Within r2SCAN meta-GGA, Ni2GeO4 (I41/amd) is found to have a lattice constant a of 5.817 Å and a lattice constant c of 8.226 Å.

Y substituting for Ca in RbCaH3 (Pm-3m) (12.5% Y) was studied in r2SCAN meta-GGA, where its lattice constant a equals 4.508 Å, its mean distance from the doped site to its 6 nearest neighbours equals 2.198 Å and its change in volume per atom equals -0.474 %.

Within r2SCAN meta-GGA, a tungsten substitutional on tantalum (12-fold site) in Ta$_3$B$_2$ (P4/mbm) (substituted fraction x = 1/18) is found to have a lattice constant a of 6.170 Å, a lattice constant c of 3.283 Å, a mean distance from the doped site to its 12 nearest neighbours of 2.694 Å and a change in volume per atom of -0.570 %.

Ag2AsSe3 (Imm2) was studied in r2SCAN meta-GGA, where its lattice constant a equals 4.593 Å, its lattice constant b equals 12.05 Å, its lattice constant c equals 5.612 Å, its density equals 5.641 g/cm³, its mean distance to the nearest neighbour equals 2.482 Å and its shortest distance between two atoms equals 2.366 Å.

Within r2SCAN meta-GGA, YCuS$_2$ (P3m1) is found to have a lattice constant a of 3.909 Å, a lattice constant c of 6.117 Å, a density of 4.442 g/cm³, a mean distance to the nearest neighbour of 2.404 Å and a shortest distance between two atoms of 2.285 Å.

A phosphorus substitutional on oxygen (site 4 of 4) in K$_2$ZnSi$_2$O$_6$ (C222$_1$) (substituted fraction x = 1/24) was studied in HSE06 hybrid DFT, where its lattice constant a equals 6.494 Å, its lattice constant b equals 9.731 Å, its lattice constant c equals 10.50 Å, its mean distance from the doped site to its nearest neighbour equals 2.194 Å and its change in volume per atom equals 3.656 %.

LaNb$_2$Fe$_9$ (C2/m) was studied in DFT (PBEsol), where its lattice constant a equals 8.371 Å, its lattice constant b equals 4.832 Å and its lattice constant c equals 8.321 Å.

Pd$_2$SeS$_3$ (P2$_1$) was studied in r2SCAN meta-GGA, where its lattice constant a equals 5.650 Å, its lattice constant b equals 5.541 Å and its lattice constant c equals 8.010 Å.

Ca$_9$Mg$_9$Pd$_{17}$AuSi$_{18}$ (R3m) was studied in r2SCAN meta-GGA, where its lattice constant a equals 12.75 Å and its lattice constant c equals 20.95 Å.

An antimony substitutional on sulfur in CsSnTe$_2$S (P$\bar{1}$) (substituted fraction x = 1/6) was studied in DFT (PBEsol), where its lattice constant a equals 7.253 Å, its lattice constant b equals 8.392 Å, its lattice constant c equals 7.990 Å, its mean distance from the doped site to its 2 nearest neighbours equals 2.836 Å and its change in volume per atom equals 2.752 %.

A nitrogen substitutional on oxygen in antiperovskite rubidium auride oxide (Pm$\bar{3}$m) (substituted fraction x = 1/7) was studied in r2SCAN meta-GGA, where its lattice constant a equals 5.530 Å, its mean distance from the doped site to its 6 nearest neighbours equals 2.861 Å and its change in volume per atom equals 1.129 %.

HgZn2SSe2 (Imm2) was studied in HSE06 hybrid DFT, where its lattice constant a equals 4.051 Å, its lattice constant b equals 4.080 Å, its lattice constant c equals 17.42 Å, its density equals 6.014 g/cm³, its mean distance to the nearest neighbour equals 2.456 Å and its shortest distance between two atoms equals 2.383 Å.

Within r2SCAN meta-GGA, a silver substitutional on magnesium in Ca$_2$MgZn$_4$Ge$_3$ (P$\bar{4}$m2) (substituted fraction x = 1/4) is found to have a lattice constant a of 4.171 Å, a lattice constant c of 11.04 Å, a mean distance from the doped site to its 8 nearest neighbours of 2.772 Å and a change in volume per atom of -0.299 %.

A tungsten substitutional on magnesium in antifluorite dimagnesium carbide (substituted fraction x = 1/32) was studied in r2SCAN meta-GGA, where its lattice constant a equals 5.422 Å, its mean distance from the doped site to its 4 nearest neighbours equals 2.202 Å and its change in volume per atom equals -0.023 %.

Within r2SCAN meta-GGA, Re substituting for Mn in Sr3Mn2O7 (I4/mmm) (1 in 8) (remark: not the ground state) is found to have a lattice constant a of 3.859 Å, a lattice constant c of 20.00 Å, a mean distance from the doped site to its 6 nearest neighbours of 1.905 Å and a change in volume per atom of 2.907 %.

Within r2SCAN meta-GGA, As substituting for Ge in Sc10Ge3Te3 (P31m) (1 in 9) is found to have a lattice constant a of 8.220 Å, a lattice constant c of 5.812 Å, a mean distance from the doped site to its 11 nearest neighbours of 3.037 Å and a change in volume per atom of -0.160 %.